Calculated properties

TiP2Se6 in R3, at 600 K by r²SCAN+rVV10 => median phonon MFP for thermal transport 22 nm, median phonon group velocity (heat-carrying modes) 2.0 km/s, thermal-conductivity-weighted median phonon lifetime 11 ps
Ni$_3$P$_2$Se$_8$ in P$\bar{3}$m1, at 600 kelvin by r²SCAN+rVV10 => 50% quantile of the κ$_L$-weighted phonon frequency distribution 27 cm⁻¹, 90% quantile of the κ$_L$-weighted phonon frequency distribution 101 cm⁻¹